When LaOsIr2Al2 (Cmmm) is calculated with r²SCAN, the volume per atom is 17.6 Å³/atom.

When MoO3 (Cc) is calculated with DD-r2SCANH with spin-orbit coupling, the energy by which the lowest direct gap exceeds the band gap with the DD-r2SCANH functional is 0.08 eV.

We ran r²SCAN on rhombohedral Bi6UO12 (R-3, rhombohedral) and found that its net spin moment is 0.00 μ_B/atom.

When Li5NBr2 (Immm) is calculated with r2SCAN+rVV10, the net spin moment is 0.00 μ_B/atom.

When monoclinic La2Hg2Cd12Zn3 (C2/m, monoclinic) is calculated with r²SCAN, the volume per atom is 21.6 Å³/atom.

We ran r2SCAN, of the electrons alone, at long wavelengths on monoclinic wolframite scandium niobate and found that its real part of the refractive index is 2.232 and its n_max − n_min is 0.127.

When tetragonal thallium pertechnetate is calculated with r2SCAN+rVV10, the volume per atom is 17.2 Å³/atom.

We ran r²SCAN on CaY4As4 (I4/mmm) and found that its highest Γ-point phonon frequency without LO–TO splitting is 237 cm⁻¹, its frequency of the lowest-lying optical mode is 48 cm⁻¹ and its in-phase vibration frequency of Ca and its periodic replicas is 133 cm⁻¹.